First-principles data

## SiH$_{3}$SiHSiH$_{3}$* → SiH$_{3}$SiH* + SiH$_{3}$* on Si-terminated PtSi(011) (lattice parameters b < a < c)
optB88-vdW//rev-vdW-DF2 results
remark: not checked against measurements
reaction energy (each species adsorbed separately): -0.36 eV

## monoclinic HfO$_{2}$, F-on-O substitution (F$_{O}$), charge 0, spin 1/2, on the O site with 3 Hf at a mean 2.08 Å, about C1 symmetry, nucleus: F with 3 Hf at 2.18 to 2.26 Å and 1 O at 2.48 Å, part of the defect, 2.21 Å from the atom with the most spin
DD-PBE0 on HSE06 geometries results
isotropic ¹⁹F hyperfine coupling a: 11.9 MHz
axial ¹⁹F hyperfine coupling b (A∥ = a + 2b): 5.09 MHz
net spin on the atom (in its Voronoi cell): 0.009 electrons

## amorphous indium gallium zinc oxide with an atomic ratio of In:Ga:Zn = 3:1:1, Zn atom (bonded to 4 O; 2.68 Å from the defect) at interstitial H (charge -1; as a hydroxyl; nearest metals In at 2.5 Å, Zn at 2.7 Å, In at 2.7 Å, In at 2.8 Å and In at 3.1 Å)
r²SCAN results
remark: such values missed their lab check; a learned potential made the glass; it may ionize in a larger cell; metals trap two of the electrons, and in HSE06 such forms are almost never as stable as charge +1; includes a lasting rearrangement of the glass
quadrupole coupling C_Q of ⁶⁷Zn: 20.6 MHz
field-gradient asymmetry η: 0.10

## amorphous SiOCN containing 11 atomic percent hydrogen (modeled as Si$_{40}$O$_{40}$N$_{18}$C$_{10}$H$_{14}$), reaction Si-C + H2 → Si-H + H-C of one molecule with one Si-C bond, lowest identified by screening such bonds
rev-vdW-DF2 on r²SCAN+rVV10 geometries results
remark: the same calculation in r2SCAN+rVV10 missed its lab check on reaction energies; the glass is a bond-switching model
reaction energy (from the free gas and the empty glass, negative if favourable): -1.68 eV